transition-state theory on optB88-vdW//r2SCAN+rVV10 run on bare NiSi(010), in the setting Pnma, whose b is the shortest axis, reaction BuSH → SBu* + H* (by S-H scission; BuSH = butanethiol), 1.13 nm² cell, gas at 10 Pa (remark: r2SCAN+rVV10 missed its lab check on sticking probabilities; assumes that the H is carried off; the slab has a lower form) finished: log10 of the net rate per site in s⁻¹, ignoring competing reactions (150 °C) = 4.4, log10 of the net rate per site in s⁻¹, ignoring competing reactions (250 °C) = 4.4, log10 of the net rate per site in s⁻¹, ignoring competing reactions (350 °C) = 4.3, log10 of the net rate per site in s⁻¹, ignoring competing reactions (450 °C) = 4.3
r²SCAN run on monoclinic ZrO2 (space group P21/c), Si on Zr's site, charge 0, C1 symmetry, local vibrational mode: the highest of 3, mainly a stretch of O-Si (remark: its lab check passed, but had no case like this; the structure may be metastable in r2SCAN) finished: isotope shift of the harmonic wavenumber (³⁰Si in place of ²⁸Si at the defect's Si) = -9.1 cm-1, isotope shift of the harmonic wavenumber (¹⁸O in place of ¹⁶O at an O 1.64 Å from the defect's Si) = -26.0 cm-1
r2SCAN+rVV10//rev-vdW-DF2 run on the reaction Al(C2H5)2* + RuCl2(CO)3* → Al(C2H5)2Cl* + RuCl(CO)3* on Al-terminated RuAl(100) (remark: the same calculation in rev-vdW-DF2 missed its lab check; close to its periodic image, so may depend on the cell's size; no saddle, as the path falls straight to the products) finished: energy of the proposed path's top above the separately adsorbed reactants = 0.53 eV
r2SCAN+rVV10 run on CaHfO₃ crystallized in a perovskite lattice, (001) film at +2% biaxial strain, space group P21/m (remark: not checked against measurements) finished: share of O in the valence band edge = 0.94, share of Hf in the valence band edge = 0.05, share of Hf in the conduction band edge = 0.83, share of Ca in the conduction band edge = 0.10, share of O in the conduction band edge = 0.07
PBE0-D3(BJ) run on gaseous GaF3(PMe3) finished: dipole moment = 8.85 D, HOMO energy = -8.56 eV, calculated HOMO-LUMO gap = 7.84 eV, zero-point energy = 317.0 kJ/mol, standard entropy at 298 K = 462 J/(mol K), harmonic wavenumber of the strongest infrared band = 668 cm-1
ωB97M-V//ωB97X-D3(BJ) run on gas-phase dissociation Ga(vinyl)⁻ → Ga + C2H3⁻ (remark: not checked against measurements; more diffuse functions might bind the anion more; the ion is at best metastable) finished: dissociation energy at 0 K = 2.33 eV
PBEsol run on face-centered cubic rhodium, diffusion of the Nb_Rh-Va_Rh complex, path: the lowest for long-range travel (remark: a rival form or path lies close; this method missed its lab check) finished: lowest principal value of the saddle's elastic dipole less the ground state's orientation average (positive if it expands the crystal) = -1.9 eV, middle principal value of the saddle's elastic dipole less the ground state's orientation average (positive if it expands the crystal) = 3.1 eV, highest principal value of the saddle's elastic dipole less the ground state's orientation average (positive if it expands the crystal) = 14.5 eV
non-spin-polarized r2SCAN+rVV10//rev-vdW-DF2 in VASP run on reaction Al(CH3)I* → AlI* + CH3* on γ-TiAl(110) (remark: the same calculation in rev-vdW-DF2 missed its lab check; these minima needn't be the lowest) finished: forward barrier from the local minimum just before the transition state = 0.401 eV, reverse barrier from the local minimum just after the transition state = 0.042 eV
ωB97M-V//ωB97X-D3(BJ) run on gas-phase dissociative ionization e⁻ + MoCpBr2 → MoCpBr + Br⁺ + 2 e⁻ (remark: not checked against measurements) finished: thermochemical threshold energy at 0 K = 15.00 eV
transition-state theory on r2SCAN+rVV10 run on amorphous SiO₂ with 4.1×10¹⁴ OH/cm², reaction O-H* + MoO2Cl2 → O-MoO2Cl* + HCl at a full inhibitor layer of trimethoxy(phenyl)silane (bound by SiPh(OMe)3 + H* → SiC8H11O2* + CH4O; 2.1 per nm²), less one molecule per cell,, 1.45 nm² cell, gas at 10 Pa (remark: not checked against measurements; one patch of a glass that a learned potential made; the reference layer relaxed to a lower form; the slab has a lower form; with estimated vibrations) finished: Arrhenius activation energy of the reaction from the adsorbed state (400 °C) = 0.79 eV, log10 of the prefactor of the reaction from the adsorbed state in s⁻¹ (400 °C) = 13.2, log10 of the rate constant of the reaction from the adsorbed state in s⁻¹ (400 °C) = 7.3, log10 of the reverse rate constant in s⁻¹ (400 °C) = 10.9, Arrhenius activation energy of desorption of the gaseous product (400 °C) = 0.38 eV, log10 of the prefactor of desorption of the gaseous product in s⁻¹ (400 °C) = 15.5
HSE06 run on interstitial-type O defect near the boundary of non-crystalline Al₂O₃ on non-crystalline InGaZnO₄, 2.3 Å into the amorphous InGaZnO4 from interface 1, bonded to 2 O at charge +2, bonded to 2 Ga + 1 Zn at charge -2, Fermi level at the VBM of amorphous InGaZnO4, against O2 molecules (remark: one site in one model; the defect moves or rebonds away from this site; not converged with the cell's size; not checked against measurements) finished: formation energy (charge -1) = 2.60 eV
rev-vdW-DF2 run on H adatom on Cu(100), 1.7 H atoms/nm², most stable site finished: largest displacement of a host atom = 0.06 Å, strain energy of the host lattice = 0.04 eV
r2SCAN ΔSCF on r2SCAN+rVV10 geometries run on bare (110)-oriented surface of rutile-structured SnO₂, surface O atom (bonded to 2 Sn; level with the surface's top heavy atom; one of 6 alike) (remark: its lab check passed, but had no case like this) finished: core-level O 1s binding energy (from the vacuum level, calibrated to one measured line) = 535.38 eV, core-level O 1s binding-energy shift (relative to the substrate's own line) = -1.56 eV, initial-state part of the O 1s shift (relative to the substrate's own line) = -1.55 eV, final-state (screening) part of the O 1s shift (relative to the substrate's own line) = -0.01 eV
LAK ΔSCF on r2SCAN geometries run on amorphous In-Ga-Zn oxide (In:Ga:Zn = 1:3:2), Ga atom (with a share of the trapped electrons; neighbours O at 1.87, 1.89 and 1.95 Å; nearest metal Zn at 2.57 Å; 1.38 Å from the defect) at an O vacancy (charge 0; the missing O was bonded to 1 In, 1 Ga and 2 Zn; nearest metals Ga at 1.4 Å, Zn at 1.4 Å, In at 2.5 Å, Zn at 2.7 Å and Zn at 3.4 Å) (remark: not checked against measurements; a learned potential made the glass) finished: core-level Ga 2p binding-energy shift (relative to its element's mean in the defect-free film) = -0.65 eV
transition-state theory on rev-vdW-DF2//r2SCAN+rVV10 run on amorphous Si₃N₄, surface groups: 4.3 NH₂/nm² + 4.3 NH/nm², reaction N-H* + Hf(OiPr)4 → N-Hf(OiPr)3* + iPrOH (Hf(OiPr)4 = tetraisopropoxohafnium), 2.33 nm² cell, gas at 10 Pa (remark: this method missed its lab check on sticking probabilities; its edge-sharing tetrahedra may be unusually reactive; one patch of a glass that a learned potential made; the slab has a lower form) finished: log10 of the net rate per site in s⁻¹, ignoring competing reactions (150 °C) = 3.9, log10 of the net rate per site in s⁻¹, ignoring competing reactions (250 °C) = 2.5, log10 of the net rate per site in s⁻¹, ignoring competing reactions (350 °C) = 1.1, log10 of the net rate per site in s⁻¹, ignoring competing reactions (450 °C) = 0.1
scalar-relativistic r2SCAN run on isolated Co⁰–La⁰ atom pair, lowest electronic state found, relative to the separate atoms (remark: not checked against measurements; r2SCAN's free Co atom has a configuration that isn't the lowest in CCSD(T); r2SCAN's free La atom has a configuration that isn't the lowest in CCSD(T)) finished: interaction energy (1.6 Å apart) = 0.622 eV, interaction energy (1.8 Å apart) = -3.169 eV, interaction energy (2 Å apart) = -3.766 eV